Ga2InNSb2 (Cm)
functional: r2SCAN
volume: 23.4 Å³/atom

AlBAs2 (P-4m2), uniaxial strain ε = +0.8% along [001]
functional: r2SCAN
volume: 18.2 Å³/atom

Rh2Pt5Ni (I4/mmm)
functional: r2SCAN
volume: 14.4 Å³/atom

Tl2MgSiSe4 (I-42m), biaxially strained by -1% in the (001) plane
functional: HSE06
volume: 26.8 Å³/atom

AlGa3PN3 (Pm)
functional: PBEsol
volume: 13.1 Å³/atom

RhSrSb (P63/mmc)
functional: BEEF-vdW
volume: 27.4 Å³/atom

Pd2SrGe2 (I4/mmm)
functional: SG4
volume: 19.4 Å³/atom

Li7P (Fm-3m)
functional: r2SCAN
volume: 16.5 Å³/atom

Al2CaTe4 (P4/nbm)
functional: PBEsol
volume: 30.2 Å³/atom

TiZnF6 (Fm-3m)
functional: SevenNet-0+D3(BJ) (machine-learned potential)
volume: 15.0 Å³/atom

ordered Ta0.5Nb0.5 (Fd-3m)
functional: PBEsol
volume: 17.6 Å³/atom

Zn4SnSiO8 (I-4)
functional: r2SCAN
volume: 12.3 Å³/atom